Computed values

Si4Ge3C (P-43m), aluminum-on-silicon substitution (Al_Si), 25% Al-doped by AM05 => average DOS within approximately ±0.4 eV of the Fermi level 0.273 states/eV per atom
BaAg2SnS4 (I222), (010) surface, 10.7 Å film by DFT (LDA) => computed VBM–CBM gap 1.14 eV; vs experiment: bulk BaAg2SnS4 (orthorhombic, I222): band gap 1.88 eV (single crystal)
AlGaO3 (R3c), neutral aluminum-on-gallium antisite defect (Al_Ga), 40-site supercell, all Δμ = 0 relative to the elemental phases by vdW-DF-C09 (remark: doubtful: it includes the strain energy of another functional's geometry) => formation energy -3.01 eV
MgGeBr6 (R3), two-dimensional crystal, layer count 1 by PBE+D3(BJ) => energy of cleavage 0.20 J m-2
Mn4Si3Ge (R3) by DFT-PBEsol => average DOS within approximately ±0.4 eV of the Fermi level 0.777 states/eV per atom, largest local spin magnetic moment μ_spin 1.026 μ_B
MgCdSe2 (I-42d), (110) surface, 12.7 Å film by DFT-r2SCAN (remark: doubtful: it includes the strain energy of another functional's geometry) => surface energy per unit area 0.45 J m-2
NbInTl4S6 (Cm) by DFT (LDA) (remark: doubtful: it includes the strain energy of another functional's geometry) => formation enthalpy -0.57 eV/atom
ZrHfSe2Te2 (Pm) by DFT-PBE => average DOS within approximately ±0.2 eV of the Fermi level 0.203 states/eV per atom